Relaxed structures from a DFT study of Cu on Ga's site at the P core of the 30° Shockley partial in GaP (F-43m)

They can include metastable forms and reference structures, such as a clean host or a free molecule. Learned potentials proposed many of the starting structures, and made any amorphous part.

The defect in the dipole's cell (CuGa287P288, net moment 2 μB), relaxed in r2SCAN:
576
Lattice="20.6184 -18.908 0.9328 19.5518 18.908 -0.8187 0 0 15.4207" pbc="T T T"
P 12.014 9.042 -0.341
Ga 27.593 9.857 -0.279
P 16.533 5.898 -0.173
Ga 25.428 6.674 -0.19
P 18.738 9.034 -0.155
P 25.396 9.018 -0.197
Ga 14.258 9.823 -0.225
P 14.284 12.192 -0.203
P 21.065 2.738 -0.062
Ga 16.598 3.542 -0.108
Ga 23.278 3.529 -0.083
P 23.215 5.882 -0.14
Ga 18.764 6.676 -0.141
Ga 20.966 9.815 -0.148
P 20.971 12.174 -0.116
Ga 23.199 12.95 -0.14
Ga 16.529 12.971 -0.13
P 16.591 15.334 -0.051
P 23.224 15.312 -0.069
Ga 18.838 16.132 -0.022
P 12.48 -0.433 0.144
Ga 14.63 0.4 0.056
Ga 21.176 0.382 0.052
Ga 25.822 -2.752 0.241
Ga 12.469 -2.803 0.284
P 28.166 -6.676 0.393
Cu 10.305 -6.073 0.415
P 30.426 -3.457 0.401
Ga 30.406 -5.847 0.487
P 10.404 -3.84 0.502
P 8.149 -6.746 0.599
Ga 5.887 -2.81 0.696
Ga 32.695 -2.703 0.819
P 5.914 -0.426 0.826
Ga 3.769 0.415 0.927
P 39.631 -0.406 1.049
Ga 37.428 0.402 1.102
P 32.859 -0.352 1.207
P 4.064 2.766 1.153
Ga 6.336 3.531 1.22
P 6.386 5.897 1.319
Ga 33.16 3.625 1.433
P 33.194 5.971 1.464
Ga 8.639 6.656 1.502
P 9.222 -0.621 1.625
P 10.985 2.695 1.629
P 30.953 2.892 1.61
Ga 28.753 6.749 1.612
P 28.731 9.087 1.622
Ga 10.893 9.854 1.561
Ga 13.212 3.527 1.735
P 13.161 5.891 1.661
P 26.557 5.906 1.727
Ga 15.399 6.677 1.739
P 15.383 9.041 1.716
Ga 24.296 9.813 1.737
P 17.724 2.747 1.844
P 24.403 2.746 1.847
Ga 26.606 3.55 1.79
P 19.882 5.888 1.796
Ga 22.105 6.671 1.788
P 22.074 9.028 1.777
Ga 17.62 9.821 1.769
P 17.636 12.184 1.8
P 24.294 12.166 1.774
Ga 19.87 12.967 1.82
P 28.888 -0.392 1.903
Ga 19.946 3.53 1.855
P 19.922 15.33 1.898
Ga 22.155 16.123 1.882
P 15.654 -0.397 2.037
P 22.321 -0.406 1.982
Ga 11.305 0.368 1.997
Ga 17.862 0.392 1.997
Ga 24.528 0.39 1.953
P 18.008 -16.139 2.109
Ga 20.236 -15.343 2.082
P 20.232 -3.545 2.11
Ga 15.776 -2.757 2.136
Ga 22.454 -2.763 2.115
P 20.295 -12.983 2.158
Ga 15.86 -12.167 2.213
Ga 22.528 -12.2 2.172
P 15.859 -9.815 2.234
P 22.548 -9.837 2.2
Ga 24.784 -9.057 2.247
Ga 18.08 -9.039 2.197
P 18.059 -6.682 2.181
P 24.776 -6.693 2.222
Ga 13.554 -5.909 2.247
Ga 20.282 -5.904 2.171
P 13.577 -3.549 2.223
P 26.972 -3.54 2.206
Ga 29.201 -2.715 2.249
Ga 30.939 0.634 2.235
Ga 11.382 -8.989 2.335
P 11.33 -6.637 2.347
Ga 27.011 -5.903 2.293
Ga 9.227 -2.923 2.293
P 29.279 -9.869 2.394
P 31.533 -6.671 2.447
Ga 6.975 -5.996 2.476
Ga 33.785 -5.913 2.648
P 6.998 -3.632 2.565
Ga 7.227 0.377 2.629
P 33.84 -3.548 2.726
Ga 36.107 -2.776 2.819
P 2.732 -0.412 2.857
Ga 0.536 0.402 2.908
P 36.335 -0.415 3.016
Ga 34.147 0.375 3.102
P 7.502 2.702 3.137
P 34.248 2.763 3.31
Ga 32.087 6.756 3.404
Ga 9.779 3.441 3.481
Ga 29.883 3.708 3.549
P 9.774 5.833 3.461
P 29.856 6.027 3.536
P 12.014 9.041 3.515
Ga 12.012 6.66 3.563
Ga 14.256 9.825 3.632
Ga 27.633 9.845 3.573
P 14.349 2.741 3.705
P 27.728 2.761 3.704
P 16.526 5.889 3.683
P 23.229 5.891 3.714
Ga 18.758 6.672 3.715
Ga 25.444 6.689 3.66
P 18.737 9.033 3.7
P 25.416 9.042 3.656
Ga 20.967 9.818 3.707
P 14.279 12.195 3.655
P 20.977 12.181 3.739
Ga 16.523 12.97 3.731
Ga 23.206 12.965 3.71
Ga 27.8 0.381 3.846
P 21.076 2.744 3.792
Ga 16.585 3.528 3.751
Ga 23.288 3.534 3.769
P 16.579 15.333 3.815
P 23.264 15.331 3.78
Ga 18.821 16.129 3.838
P 19.008 -0.402 3.918
P 25.609 -0.406 3.916
Ga 14.473 0.389 3.934
Ga 21.213 0.388 3.903
P 21.334 -16.139 4.003
Ga 23.576 -15.345 4.019
Ga 19.114 -2.76 4.03
P 12.232 -0.418 4.043
Ga 16.906 -15.338 4.054
P 16.96 -12.977 4.122
P 23.641 -12.984 4.103
Ga 19.184 -12.191 4.093
P 19.196 -9.83 4.121
Ga 21.424 -9.049 4.124
P 21.409 -6.689 4.106
Ga 16.939 -5.904 4.107
Ga 23.64 -5.911 4.134
P 23.588 -3.551 4.065
P 16.904 -3.546 4.059
Ga 12.439 -2.776 4.138
Ga 25.814 -2.758 4.1
Ga 25.885 -12.206 4.169
P 12.525 -9.807 4.234
P 25.915 -9.837 4.187
Ga 14.746 -9.036 4.171
P 14.721 -6.686 4.156
P 28.171 -6.671 4.245
P 30.441 -3.447 4.244
Ga 28.159 -9.051 4.294
Ga 10.265 -5.9 4.305
Ga 30.411 -5.839 4.336
P 10.221 -3.507 4.342
P 8.058 -6.714 4.429
Ga 5.954 -2.805 4.527
P 6.191 -0.431 4.632
Ga 32.733 -2.735 4.658
Ga 3.946 0.389 4.748
Ga 31.011 0.63 4.724
P 39.583 -0.409 4.925
P 33.062 -0.409 5.048
Ga 37.389 0.404 4.985
P 4.091 2.755 4.998
Ga 6.35 3.525 5.06
P 6.394 5.894 5.164
Ga 33.187 3.631 5.256
P 33.204 5.976 5.312
Ga 8.643 6.658 5.35
P 30.995 2.874 5.423
Ga 10.893 9.857 5.415
P 10.942 2.67 5.508
P 13.148 5.874 5.52
Ga 28.754 6.745 5.489
P 28.741 9.084 5.494
Ga 13.191 3.503 5.6
Ga 26.606 3.551 5.618
P 19.884 5.889 5.649
P 26.556 5.909 5.583
Ga 15.39 6.666 5.595
Ga 22.107 6.672 5.639
P 15.38 9.032 5.57
P 22.076 9.029 5.63
Ga 17.618 9.815 5.624
Ga 24.299 9.81 5.593
P 24.288 12.164 5.631
P 29.076 -0.34 5.746
P 17.728 2.747 5.695
P 24.403 2.748 5.705
Ga 19.949 3.531 5.707
P 17.638 12.179 5.654
Ga 19.871 12.967 5.673
P 19.929 15.33 5.745
Ga 22.161 16.131 5.723
P 15.672 -0.406 5.834
Ga 17.875 0.39 5.817
Ga 24.517 0.39 5.833
Ga 20.229 -15.34 5.939
P 22.314 -0.405 5.856
P 18 -16.137 5.967
P 20.293 -12.979 6.014
Ga 22.525 -12.191 6.028
P 18.062 -6.681 6.039
Ga 20.286 -5.903 6.028
P 13.576 -3.566 6.046
P 20.234 -3.544 5.972
Ga 15.778 -2.765 5.975
Ga 22.455 -2.763 5.975
Ga 11.176 0.359 6.048
Ga 15.869 -12.167 6.063
P 15.863 -9.815 6.09
P 22.55 -9.83 6.055
Ga 24.787 -9.05 6.103
Ga 18.085 -9.038 6.053
P 24.786 -6.684 6.076
Ga 13.613 -5.925 6.094
Ga 27.023 -5.89 6.145
P 26.997 -3.521 6.056
Ga 29.232 -2.681 6.09
P 29.28 -9.868 6.247
Ga 11.417 -9.066 6.181
P 11.404 -6.725 6.187
P 31.531 -6.667 6.302
Ga 6.954 -5.976 6.379
Ga 9.162 -2.89 6.383
Ga 33.783 -5.915 6.512
P 6.953 -3.627 6.461
P 33.833 -3.548 6.6
Ga 36.096 -2.767 6.686
P 2.767 -0.404 6.65
Ga 0.565 0.403 6.72
Ga 7.084 0.4 6.686
P 36.281 -0.401 6.912
Ga 34.085 0.439 6.999
P 7.461 2.733 7.013
P 9.157 -0.599 7.072
P 34.242 2.799 7.17
P 9.765 5.844 7.319
Ga 32.093 6.74 7.263
Ga 9.756 3.459 7.35
Ga 29.892 3.605 7.37
P 29.879 5.957 7.387
Ga 12.008 6.662 7.418
P 12.013 9.042 7.368
Ga 27.623 9.832 7.436
P 16.531 5.896 7.537
Ga 25.437 6.679 7.516
P 25.41 9.033 7.512
Ga 14.259 9.82 7.486
P 14.286 12.188 7.509
Ga 27.9 0.433 7.641
P 14.372 2.74 7.558
P 21.069 2.742 7.648
P 27.715 2.779 7.554
Ga 16.595 3.538 7.602
Ga 23.282 3.534 7.623
P 23.221 5.89 7.569
Ga 18.762 6.675 7.569
P 18.737 9.034 7.555
Ga 20.966 9.815 7.562
P 20.969 12.175 7.595
Ga 16.53 12.968 7.583
Ga 23.194 12.956 7.571
P 23.216 15.316 7.642
P 16.596 15.332 7.663
Ga 18.842 16.131 7.692
P 21.342 -16.139 7.85
P 18.968 -0.4 7.778
P 25.69 -0.394 7.754
Ga 14.625 0.393 7.767
Ga 21.181 0.385 7.762
Ga 16.914 -15.333 7.914
Ga 23.584 -15.347 7.863
Ga 19.187 -12.188 7.95
P 16.887 -3.543 7.916
P 23.602 -3.543 7.919
Ga 19.101 -2.758 7.886
Ga 25.832 -2.751 7.947
P 12.471 -0.445 7.856
P 16.963 -12.973 7.979
P 23.644 -12.985 7.95
Ga 25.89 -12.214 8.019
P 19.201 -9.828 7.976
P 25.916 -9.842 8.041
Ga 14.748 -9.042 8.03
Ga 21.429 -9.046 7.98
P 14.726 -6.687 8.023
P 21.418 -6.686 7.961
Ga 16.942 -5.902 7.968
Ga 23.648 -5.905 7.988
Ga 12.494 -2.814 7.993
P 12.527 -9.82 8.108
Ga 28.158 -9.056 8.149
P 28.168 -6.674 8.101
P 30.425 -3.453 8.103
Ga 10.318 -6.061 8.156
Ga 30.407 -5.846 8.194
P 10.346 -3.746 8.177
P 8.069 -6.737 8.286
Ga 5.871 -2.797 8.404
Ga 32.696 -2.732 8.52
P 5.91 -0.418 8.538
Ga 3.763 0.418 8.64
P 39.645 -0.407 8.768
Ga 37.445 0.402 8.82
P 32.911 -0.372 8.9
P 4.06 2.769 8.864
Ga 6.331 3.535 8.932
P 6.384 5.9 9.031
Ga 33.195 3.63 9.133
P 33.205 5.968 9.174
Ga 8.639 6.656 9.213
P 9.216 -0.609 9.336
P 10.984 2.693 9.338
P 30.973 2.917 9.331
Ga 28.757 6.739 9.321
P 28.745 9.078 9.342
Ga 10.893 9.851 9.271
Ga 13.211 3.526 9.446
P 13.16 5.89 9.37
P 26.558 5.909 9.437
P 15.384 9.039 9.427
Ga 26.603 3.553 9.487
P 19.882 5.889 9.505
Ga 15.398 6.675 9.45
Ga 22.105 6.673 9.497
P 22.078 9.03 9.485
Ga 17.62 9.819 9.48
Ga 24.301 9.812 9.451
P 17.638 12.182 9.513
P 24.298 12.168 9.481
Ga 19.873 12.967 9.534
P 17.722 2.746 9.554
P 24.403 2.748 9.555
Ga 19.944 3.531 9.564
P 19.925 15.329 9.613
Ga 22.158 16.124 9.601
P 15.65 -0.402 9.747
P 22.328 -0.404 9.691
P 28.922 -0.393 9.657
Ga 11.306 0.367 9.713
Ga 17.859 0.39 9.706
Ga 24.536 0.392 9.658
Ga 30.979 0.642 9.74
P 18.014 -16.138 9.82
Ga 20.241 -15.341 9.793
P 20.236 -3.543 9.821
Ga 15.776 -2.762 9.846
Ga 22.458 -2.761 9.824
P 20.296 -12.981 9.869
Ga 15.871 -12.169 9.921
Ga 22.53 -12.198 9.883
P 15.869 -9.818 9.947
P 22.549 -9.835 9.911
Ga 18.089 -9.039 9.907
P 18.071 -6.682 9.892
P 24.779 -6.69 9.933
Ga 20.291 -5.902 9.88
P 13.574 -3.564 9.936
P 26.981 -3.535 9.917
Ga 24.786 -9.056 9.957
Ga 13.614 -5.926 9.967
Ga 27.016 -5.903 10.003
Ga 9.2 -2.9 10.039
Ga 29.219 -2.736 9.97
P 29.278 -9.869 10.105
Ga 11.423 -9.07 10.071
P 11.409 -6.728 10.091
P 31.532 -6.673 10.156
Ga 6.968 -5.969 10.238
P 6.98 -3.616 10.28
Ga 7.219 0.379 10.348
Ga 33.786 -5.921 10.359
P 33.84 -3.554 10.436
Ga 36.108 -2.78 10.53
P 2.736 -0.412 10.575
Ga 0.54 0.402 10.626
P 36.331 -0.416 10.729
Ga 34.155 0.401 10.803
P 7.5 2.703 10.847
P 34.259 2.775 11.024
Ga 32.099 6.739 11.124
Ga 9.78 3.438 11.193
P 9.773 5.831 11.171
P 29.86 6.025 11.249
P 12.014 9.04 11.225
Ga 29.859 3.709 11.258
Ga 12.011 6.658 11.273
Ga 14.256 9.824 11.343
Ga 27.635 9.84 11.294
P 14.349 2.739 11.415
P 27.712 2.772 11.416
P 16.525 5.888 11.393
P 23.227 5.892 11.423
Ga 18.758 6.672 11.425
Ga 25.441 6.69 11.371
P 18.738 9.033 11.409
P 25.416 9.042 11.368
Ga 20.968 9.817 11.417
P 14.278 12.195 11.368
P 20.985 12.18 11.45
Ga 16.523 12.969 11.442
Ga 23.217 12.963 11.432
P 21.073 2.744 11.5
Ga 16.585 3.527 11.462
Ga 23.283 3.536 11.477
P 16.578 15.332 11.527
P 23.271 15.329 11.498
P 19.005 -0.402 11.624
P 25.61 -0.407 11.625
Ga 14.471 0.386 11.647
Ga 21.208 0.388 11.607
Ga 27.789 0.406 11.566
Ga 18.821 16.128 11.551
P 21.335 -16.139 11.716
Ga 23.576 -15.345 11.732
Ga 19.112 -2.76 11.739
Ga 16.922 -15.333 11.767
P 16.962 -12.973 11.837
P 23.641 -12.983 11.815
Ga 19.187 -12.188 11.805
P 19.197 -9.828 11.835
Ga 21.426 -9.048 11.836
P 21.41 -6.687 11.82
Ga 16.95 -5.906 11.821
Ga 23.641 -5.911 11.846
P 16.902 -3.548 11.77
P 23.59 -3.55 11.775
Ga 25.818 -2.761 11.811
P 12.231 -0.424 11.754
Ga 25.885 -12.207 11.882
P 25.914 -9.838 11.899
Ga 14.752 -9.04 11.885
P 14.742 -6.69 11.879
Ga 12.441 -2.783 11.859
P 12.543 -9.837 11.97
Ga 28.157 -9.055 12.006
P 28.168 -6.675 11.958
Ga 10.294 -5.933 12.033
P 10.23 -3.533 12.05
P 30.436 -3.465 11.964
P 8.073 -6.721 12.148
Ga 30.41 -5.858 12.051
Ga 5.962 -2.811 12.268
Ga 32.719 -2.757 12.362
P 6.193 -0.436 12.351
Ga 3.95 0.387 12.464
P 39.577 -0.409 12.638
Ga 30.967 0.641 12.642
P 33.02 -0.408 12.717
Ga 37.381 0.405 12.701
P 4.093 2.753 12.71
Ga 6.353 3.52 12.775
P 6.396 5.89 12.876
Ga 33.198 3.633 12.976
P 33.202 5.974 13.038
P 30.984 2.904 13.136
Ga 8.644 6.655 13.061
Ga 10.893 9.852 13.127
P 10.942 2.665 13.218
P 13.148 5.872 13.23
Ga 28.748 6.759 13.2
P 28.74 9.092 13.21
Ga 13.191 3.501 13.31
Ga 26.591 3.56 13.337
P 26.552 5.913 13.294
Ga 15.39 6.666 13.305
P 15.381 9.032 13.28
P 22.073 9.026 13.339
Ga 17.619 9.815 13.334
Ga 24.295 9.807 13.309
P 24.303 12.158 13.345
P 17.728 2.746 13.405
P 24.393 2.747 13.412
Ga 19.948 3.53 13.417
P 19.883 5.887 13.359
Ga 22.105 6.67 13.35
P 17.639 12.178 13.363
Ga 19.874 12.965 13.383
Ga 22.164 16.127 13.439
P 15.673 -0.406 13.543
P 29.023 -0.362 13.472
Ga 17.874 0.39 13.526
Ga 24.499 0.391 13.538
P 19.93 15.328 13.456
P 22.301 -0.408 13.56
P 18 -16.137 13.683
Ga 20.23 -15.339 13.653
P 20.291 -12.979 13.727
Ga 22.524 -12.192 13.741
Ga 20.282 -5.905 13.742
P 20.23 -3.546 13.681
Ga 15.769 -2.767 13.685
Ga 22.45 -2.764 13.684
Ga 15.867 -12.164 13.78
P 15.86 -9.813 13.81
P 22.548 -9.83 13.767
Ga 24.786 -9.052 13.815
Ga 18.081 -9.038 13.767
P 18.059 -6.681 13.757
P 24.783 -6.686 13.789
Ga 13.565 -5.936 13.792
P 13.574 -3.568 13.764
P 26.991 -3.525 13.771
Ga 29.232 -2.712 13.818
Ga 11.173 0.352 13.763
Ga 11.407 -9.012 13.885
P 11.374 -6.69 13.939
Ga 27.021 -5.895 13.86
P 29.279 -9.87 13.957
P 31.53 -6.672 14.016
Ga 6.993 -6.011 14.14
Ga 9.208 -2.959 14.139
Ga 33.78 -5.91 14.222
P 6.978 -3.653 14.184
P 33.823 -3.539 14.313
Ga 36.088 -2.766 14.394
P 2.765 -0.407 14.362
Ga 0.564 0.402 14.43
Ga 7.102 0.384 14.401
P 36.243 -0.397 14.611
Ga 34.036 0.442 14.735
P 7.469 2.722 14.725
P 9.169 -0.636 14.78
P 34.231 2.799 14.893
P 9.766 5.843 15.029
Ga 32.08 6.764 14.983
Ga 9.759 3.458 15.061
Ga 29.873 3.617 15.113
P 29.869 5.966 15.094
Ga 12.009 6.662 15.129
P 14.376 2.746 15.268
P 27.7 2.779 15.262
Ga 27.853 0.432 15.374
P 18.965 -0.402 15.488
P 25.654 -0.397 15.454
P 21.343 -16.14 15.562
Ga 16.906 -15.334 15.628
Ga 23.585 -15.348 15.575
P 16.882 -3.542 15.626
P 23.594 -3.546 15.628
Ga 19.096 -2.76 15.595
P 16.958 -12.974 15.693
P 23.645 -12.986 15.661
Ga 19.183 -12.19 15.663
Ga 25.89 -12.216 15.729
P 19.198 -9.83 15.689
Ga 14.728 -9.026 15.744
Ga 21.425 -9.048 15.692
P 14.698 -6.674 15.733
P 21.413 -6.688 15.674
Ga 16.918 -5.903 15.68
Ga 23.643 -5.908 15.7
P 12.506 -9.793 15.818
P 25.916 -9.844 15.752
Ga 28.157 -9.058 15.86
